First-principles data

r²SCAN gives Ni substituting for Cu (next to 6 Co and 6 Cu) in Co2Ag3Cu3 (R-3m) (16.7% Ni) (remark: doubtful: differences from other cells or methods may come from unequal k-meshes, smearings or other settings) a net μ_spin per cell of 8.422 μ_B. MACE-MPA-0 (machine-learned potential) gives a tin-for-lead substitution in Pb₆YSr (Fm3̄m, cubic) (on 1 of 24 sublattice sites) a substitution energy E_sub of -0.1 eV. HSE06 gives an O3-sodium cobalt oxide(112̄0) slab (R3̄m, rhombohedral) (t_film = 8.7 Å) a net magnetization of 0.3 μB/atom. PBEsol+SOC gives Zr substituting for Ta in Ba4Ta2O9 (P63/m) (1 in 4) a net μ_spin per cell of 0.999 μ_B, a largest atomic spin magnetic moment of 0.383 μ_B and a magnitude of the largest atomic orbital magnetic moment of 0.003 μ_B. PET-OMat-S (machine-learned potential) gives a neutral Hf vacancy (15-fold site) in Hf5Pt3 (I4/mcm) (32-atom cell, Hf-rich) an E_form of 2.2 eV. r²SCAN gives the (110) face of tetrataenite (NiFe) (t_film = 7.0 Å) (remark: doubtful: it includes the strain energy of another functional's geometry) a surface energy per unit area of 2.6 J/m^2. r²SCAN gives the (110) surface of Mg4CuO5 (I4/mmm) (4.2 Å film) a mean nearest-neighbour distance of 2.046 angstrom, a distance between the top and bottom atomic planes of the slab of 2.529 angstrom and a minimum interatomic distance of 2.017 angstrom. PET-MAD-S 1.6 (machine-learned potential) gives a neutral C interstitial in Mo5RuAl2 (P-4m2) (32-atom cell, from the pure elements) (remark: doubtful: a label or description may not fit the structure that was computed) an E_form of 2.6 eV. SevenNet-0 (machine-learned potential) gives Au5Cu3Ni (Fmm2) a mean atomic volume of 15 Å³ per atom. PBEsol predicts that a neutral Rh vacancy in SrRh4Si3 (P4/mmm) (32-atom cell, from the pure elements) has an E_form of 2.7 eV. r²SCAN+SOC predicts that the (101) surface of PdTl2 (I4/mcm) (8.7 Å film) has a near-Fermi-level density of states (DOS, window half-width ≈ 0.2 eV) of 0.513 states/eV per atom. PBEsol predicts that a carbon-for-oxygen substitution (site 4 of 5) in indium vanadate-I (on 1 of 16 sublattice sites) has a substitution energy E_sub of 7.6 eV.